Task: estimate the HSE06 hybrid DFT result for Ti3TaNb2W3Al3 (Imm2).
Answer: shear modulus (Hill average) 77.41 GPa, Young's modulus (Hill average) 204.6 GPa, highest zone-centre vibration of the computed cell 350.8 cm⁻¹, energy of mixing from TiNbWAl and TiTaWAl in the F-43m structure -0.254 meV/atom, Poisson's ratio (Hill average) 0.321 and longitudinal speed of sound in a polycrystal 5.504 km/s

Task: estimate the MN15 result for AlB2N3 (Imm2) (at 2 GPa).
Answer: calculated smallest direct gap 6.498 eV

Q: What does DFT (PBEsol) give for InAl3N3As (Pm) (at 8 GPa) (remark: without LO-TO splitting)?
A: The top optical phonon is 746 cm-1.

Task: estimate the r2SCAN meta-GGA result for Ge5C (P21) (remark: without LO-TO splitting).
Answer: top optical phonon 544 cm-1

Q: What does DFT-LDA give for BaGeP2 (I-42d)?
A: The energy of formation is -0.63 eV/atom.

Q: What does WC give for Y3InO (yttrium indium oxide) (Pm-3m)?
A: The bulk modulus is 89 GPa.

Q: What does SevenNet-l3i5 (machine-learned potential) give for the Ta-Ni-Rh-Zn compound TaNiRhZn (I-4m2) (remark: doubtful: it relaxed to a cell whose proportions differ from the given one's by over 8%)?
A: The volume is 14.1 Å³/atom.

Task: estimate the optB86b-vdW result for Ti2Rh2BiAs (P-4m2) (remark: without LO-TO splitting).
Answer: top optical phonon 281 cm-1

Q: What does DFT-LDA give for the Ta-Ti-Mo compound TaTi2Mo5 (I4/mmm)?
A: The density of states within about 0.2 eV of the Fermi level is 1.068 states/eV per atom.

Q: What does DFT (PBEsol) give for CsTaOBr3Cl (P1)?
A: The mean electronic relative permittivity is 4.035 and the long-wavelength refractive index (mean over directions) is 2.009.

Task: estimate the DFT (PBEsol) result for Cs2NaLiZn2O4 (Cm).
Answer: elastic Debye temperature 276.1 K

Task: estimate the PET-OMat-S (machine-learned potential) result for Al2ScSn (P4/mmm).
Answer: lowest optical phonon at the zone centre (negative if imaginary) 113.7 cm⁻¹